{"formula": "PbBi₂S₄", "sg": "R3̄m", "xc": "GAM", "hole mass (harmonic mean over directions) [m_e]": 0.720}
{"formula": "SnPtSe₄", "sg": "Imma", "xc": "MGGAC", "hole mass (harmonic mean over directions) [m_e]": 0.609}
{"formula": "Ga₆ScAlO₁₂", "sg": "R3̄", "xc": "DFT-PBEsol", "hole mass (harmonic mean over directions) [m_e]": 2.278, "shear modulus (Hill average) [GPa]": 73.92, "Young's modulus (Hill average) [GPa]": 197.8, "elastic constant C11 [GPa]": 301.3, "elastic constant C12 [GPa]": 147.2, "elastic constant C13 [GPa]": 162.1}
{"formula": "PtN₂O₂", "sg": "R3̄m", "xc": "BEEF-vdW", "remark": "doubtful", "hole mass (harmonic mean over directions) [m_e]": 4.068}
{"formula": "AlB₄N₅", "sg": "Imm2", "xc": "OFR2", "remark": "doubtful", "hole mass (harmonic mean over directions) [m_e]": 0.776}
{"formula": "Al2SeSCl2", "sg": "P-1", "xc": "vdW-DF-cx", "hole mass (harmonic mean over directions) [m_e]": 1.897}
{"formula": "LuSc2F9", "sg": "R-3", "xc": "DFT-PBEsol", "hole mass (harmonic mean over directions) [m_e]": 3.630, "shear modulus (Hill average) [GPa]": 38.25, "Young's modulus (Hill average) [GPa]": 98.76, "highest zone-centre vibration of the computed cell [cm⁻¹]": 563.5, "Poisson's ratio (Hill average)": 0.291, "longitudinal speed of sound in a polycrystal [km/s]": 5.201}
{"formula": "ThCdNAs", "sg": "R-3m", "xc": "DFT-r2SCAN", "hole mass (harmonic mean over directions) [m_e]": 0.496}
{"formula": "CsRbK₄Te₂H₂", "sg": "I4/mmm", "xc": "DFT-PBEsol", "hole mass (harmonic mean over directions) [m_e]": 0.686, "shear modulus (Hill average) [GPa]": 10.98, "Young's modulus (Hill average) [GPa]": 26.69, "highest zone-centre vibration of the computed cell [cm⁻¹]": 860.7, "Poisson's ratio (Hill average)": 0.215, "longitudinal speed of sound in a polycrystal [km/s]": 3.050}
{"formula": "NaIrTe₂", "sg": "P6₃/mmc", "xc": "DFT-PBEsol", "hole mass (harmonic mean over directions) [m_e]": 0.513, "shear modulus (Hill average) [GPa]": 12.12, "Young's modulus (Hill average) [GPa]": 33.47, "elastic constant C11 [GPa]": 111.8, "elastic constant C12 [GPa]": 41.20}
{"formula": "CaAuO2", "sg": "C2/m", "xc": "WC", "hole mass (harmonic mean over directions) [m_e]": 0.621}
{"formula": "aluminium arsenate", "sg": "Cmmm", "xc": "mBJ", "hole mass (harmonic mean over directions) [m_e]": 1.528}
{"formula": "CsInH4", "sg": "F-43m", "xc": "DFT (LDA)", "hole mass (harmonic mean over directions) [m_e]": 0.859, "shear modulus (Hill average) [GPa]": 6.92, "Young's modulus (Hill average) [GPa]": 17.32, "elastic constant C11 [GPa]": 30.78, "elastic constant C12 [GPa]": 2.00}
{"formula": "BaPdS2O6", "sg": "C2/c", "xc": "vdW-DF3-opt2", "hole mass (harmonic mean over directions) [m_e]": 1.961}
{"formula": "BaInSb", "sg": "P3m1", "xc": "rSCAN", "hole mass (harmonic mean over directions) [m_e]": 0.211}
{"formula": "BaSr₃Mg₂AsP₃", "sg": "Cm", "xc": "DFT-PBEsol", "hole mass (harmonic mean over directions) [m_e]": 0.462, "highest zone-centre vibration of the computed cell [cm⁻¹]": 318.8, "energy of mixing from BaSr3Mg2As4 and BaSr3Mg2P4 in the Cm structure [meV/atom]": 0.681}